Computed values

Ti2N (P42/mnm), Ar trapped at a vacancy of N, Ar next to 6 Ti by r2SCAN meta-GGA (remark: not checked against measurements) => ZPE-uncorrected E_bind(Ar_i–vacancy) with attraction taken as positive 1.11 eV, E_bind(Ar_i–vacancy) incl. ZPE (attraction positive) 1.10 eV
HfN (Fm3̄m), V_Hf–Ar complex, Ar coordination: 6 N + 12 Hf by RPBE on rescaled r²SCAN geometries (remark: not checked against measurements; the small cell strains the interstitial, raising its energy) => ZPE-uncorrected E_bind(Ar_i–vacancy) with attraction taken as positive 7.56 eV, zero-point-corrected vacancy binding energy E_bind of interstitial Ar (ZPE from r2SCAN, positive when binding is favorable) 7.56 eV
IrO₂ (P4₂/mnm), V_Ir–Ar complex, argon with 6 O in its first coordination shell by r²SCAN+rVV10 on rescaled r²SCAN geometries (remark: not checked against measurements) => ZPE-uncorrected E_bind(Ar_i–vacancy) with attraction taken as positive 4.42 eV, zero-point-corrected vacancy binding energy E_bind of interstitial Ar (ZPE from r2SCAN, positive when binding is favorable) 4.44 eV
Ti₂AlC (P6₃/mmc), V_C–Ar complex, argon with 6 Ti in its first coordination shell by r2SCAN meta-GGA (remark: not checked against measurements) => ZPE-uncorrected E_bind(Ar_i–vacancy) with attraction taken as positive 0.39 eV, E_bind(Ar_i–vacancy) incl. ZPE (attraction positive) 0.38 eV